* orthorhombic Zn$_3$GeS$_4$ (space group Pmm2, orthorhombic): N12 mean electron effective mass 0.59 electron masses
* tetragonal BaVO$_2$H (space group P4/mmm, tetragonal): HSE06 net magnetic moment 0.00 μB per atom
* tetragonal WMn$_2$Al (space group P4/mmm, tetragonal): PBEsol+DMFT largest lasting moment of a d shell in the paramagnet 0.450 μB, largest instantaneous moment of a d shell 1.927 μB, mass enhancement of the quasiparticles 1.510
* XeC2O4F2 (space group C2/m), at 1.5 GPa: PET-OMat-S+D3(BJ) (machine-learned potential) lowest optical phonon at the zone centre (negative if imaginary) 73.94 cm⁻¹
* tetragonal CsBe$_4$Bi$_3$ (space group P4/mmm, tetragonal): r²SCAN elastic constant C44 19.06 GPa, Poisson's ratio (Hill average) 0.273, longitudinal speed of sound in a polycrystal 2.925 km/s, transverse speed of sound in a polycrystal 1.634 km/s, elastic Debye temperature 184.8 K, density of states within about 0.2 eV of the Fermi level 0.044 states/eV per atom
* tetragonal AlGaSSe$_2$ (space group P4$_3$, tetragonal): PBEsol hole mass (harmonic mean over directions) 0.442 m_e, energy relative to the Pmm2 order 1.784 meV/atom
* trigonal ZrNb$_5$C$_4$ (space group P3m1, trigonal): HSE06 (remark: without LO-TO splitting) highest zone-center phonon frequency 647 cm⁻¹
* orthorhombic MnB (space group Cmcm, orthorhombic), +1% biaxial strain in the (001) plane: HSE06 computed band gap 0.00 eV [expt.: unstrained MnB (Pnma): band gap 0 eV (a metal, no gap)]
* tetragonal CaZnSe$_2$ (space group I$\bar{4}$2d, tetragonal): WC (remark: doubtful: the cell is unstable against strain in DFT) elastic constant C11 108.3 GPa, elastic constant C12 48.68 GPa, elastic constant C13 30.98 GPa, elastic constant C33 25.17 GPa, elastic constant C44 8.98 GPa
* monoclinic BiSe$_2$ (space group C2/m, monoclinic), +0.75% biaxial strain in the (001) plane: LDA computed smallest direct gap 0.633 eV
* tetragonal PbTa$_7$O$_9$ (space group P4/mmm, tetragonal): MACE-MPA-0 (machine-learned potential) formation energy -2.14 eV per atom
* triclinic C$_8$H$_6$Br$_4$ (space group P$\bar{1}$, triclinic), at 8 GPa: r²SCAN+D3(BJ) computed smallest direct gap 2.980 eV
* cubic WTl2Br6 (space group #225): BEEF-vdW volume 34.1 Å³ per atom
* tetragonal CrFe$_2$Cu (space group I4/mmm, tetragonal): PBEsol (remark: doubtful) computed band gap 0.00 eV
* UPdSb2 (space group P4/nmm), +2% biaxial strain in the (001) plane: r²SCAN density of states within about 0.4 eV of the Fermi level 0.672 states/eV per atom, largest spin moment on one atom 2.322 μB
* tetragonal W$_3$CoNi$_4$ (space group P4/mmm, tetragonal), on the lattice of Fe3CoNi4: OFR2 net magnetic moment 0.28 μB per atom